Simulation summary

Calculations on NaSbW2O8 [I-4] with DFT-r2SCAN yield a hole mass (harmonic mean over directions) of 1.188 m_e. With PBEsol+D4, we obtain for K₂Li₄PSb [Pmm2, orthorhombic] a hole mass (harmonic mean over directions) of 0.380 m_e, a shear modulus (Hill average) of 13.23 GPa, a Young's modulus (Hill average) of 32.82 GPa, a Poisson's ratio (Hill average) of 0.240 and a longitudinal speed of sound in a polycrystal of 4.121 km/s. Calculations on NaMoIn₂F₆ [Fm3̄m, cubic] with HISS (remark: doubtful) yield a hole mass (harmonic mean over directions) of 8.663 m_e. Calculations on KTlH₂I₄ [I422, tetragonal] with vdW-DF2 yield a hole mass (harmonic mean over directions) of 1.009 m_e. With r²SCAN+rVV10, we obtain for In₃GaAlN₅ [R3m, rhombohedral] a hole mass (harmonic mean over directions) of 0.240 m_e. Calculations on Al₂In₂P₃Sb [Pmm2, orthorhombic] with HISS+SOC (remark: doubtful) yield a hole mass (harmonic mean over directions) of 0.251 m_e. With DFT-PBEsol, we obtain for RbNaMg₂As₂ [P4mm, tetragonal] a hole mass (harmonic mean over directions) of 0.592 m_e, a shear modulus (Hill average) of 14.48 GPa, a Young's modulus (Hill average) of 35.96 GPa, an elastic constant C11 of 69.48 GPa and an elastic constant C12 of 6.79 GPa. With DFT (LDA), we obtain for Au3VTe4 [P-43m] a hole mass (harmonic mean over directions) of 0.256 m_e, a shear modulus (Hill average) of 15.08 GPa, a Young's modulus (Hill average) of 38.94 GPa, an elastic constant C11 of 52.18 GPa and an elastic constant C12 of 20.49 GPa. Calculations on CuHg₂GaS₄ [I4̄, tetragonal] with DFT-HSE06 yield a hole mass (harmonic mean over directions) of 0.296 m_e. Calculations on Ba2CaGeTe4 [P2/m] with DFT-r2SCAN yield a hole mass (harmonic mean over directions) of 0.500 m_e. Calculations on CsMgBeCl5 [P1] with LDA+SOC (remark: doubtful) yield a hole mass (harmonic mean over directions) of 2.051 m_e. With r²SCAN+rVV10, we obtain for MgTlO₆I [P312, trigonal] (remark: doubtful) a hole mass (harmonic mean over directions) of 3.483 m_e. With r²SCAN+D3(BJ), we obtain for In₂AlGaSSe₃ [Cm, monoclinic] a hole mass (harmonic mean over directions) of 0.361 m_e, a highest zone-centre vibration of the computed cell of 382.7 cm⁻¹ and an energy of mixing from In2Ga2SSe3 and In2Al2SSe3 in the Cm structure of -6.131 meV/atom. Calculations on NaLa₂TaS₆ [R3, rhombohedral] with r²SCAN+D3(BJ)-ATM yield a hole mass (harmonic mean over directions) of 0.766 m_e. Calculations on MgHgSn₂As₂P₂ [C2, monoclinic] with HSEsol yield a hole mass (harmonic mean over directions) of 0.164 m_e and an energy of mixing from MgHgSn2As4 and MgHgSn2P4 in the I-4 structure of 3.484 meV/atom. With TASK, we obtain for Cd₂Mg₃ZnTe₆ [P1, triclinic] a hole mass (harmonic mean over directions) of 0.406 m_e.